Simulation summary

compound, case, functional, remark, "calculated E_g(doped) − E_g(undoped), taken between host-like band edges [eV]"
"Si-doped InAlP₂ (P-4m2, 1.4×10²¹ cm⁻³, 12.5% of In sites substituted)", "ordered alloy, periodic array of neutral dopants, at the undoped r2SCAN lattice, no spin-orbit coupling", DFT (r2SCAN), the same calculation in HSE06 missed its lab check, -0.076
InGaZnO₄ (space group R3m) with 4% Ti substitution on the In sublattice (4.9×10²⁰ cm⁻³), "crystal with Ga and Zn in separate layers, periodic array of neutral dopants, at the undoped r2SCAN lattice, no spin-orbit coupling", DFT (r2SCAN), the same calculation in HSE06 missed its lab check, 0.012